DFT results

crystal & symmetry & theory & hole eff. mass (directional harmonic avg.) [m₀] & highest Γ-point phonon frequency of the simulation cell [cm-1] \\
\hline
Br2Cl3Cs2ITh & Fmm2 & DFT (r2SCAN) & 1.076 & 279.9 \\